DFT results

Compound, Space group, Functional, Volume after relaxation with a machine-learning interatomic potential instead of DFT [Å³/atom], Energy of formation ΔEf from a machine-learned interatomic potential at the geometry optimized with that potential rather than DFT [eV per atom], "MLIP energy above competing phases (MLIP-relaxed structure, no DFT relaxation) [meV per atom]"
K2Na4Sr6O9, P-3m1, "a learned potential, on a structure that the potential relaxed and DFT didn't", 16.75, -2.237, 100